Computed values

## layer of atomic oxygen on the (10-10) surface of ruthenium, 4.3 × 10¹⁴ O atoms/cm²
r2SCAN+rVV10 on rescaled rev-vdW-DF2 geometries results
remark: the same calculation in rev-vdW-DF2 missed its lab check on pure metals
E_ads per O atom vs. gas-phase H2O − H2, negative when exothermic: -0.46 eV

## layer of atomic O on the ferromagnetic Co(0001) surface, 4.2 × 10¹⁴ O atoms/cm²
rev-vdW-DF2 results
remark: this method missed its lab check on pure metals
E_ads per O atom vs. gas-phase H2O − H2, negative when exothermic: -0.31 eV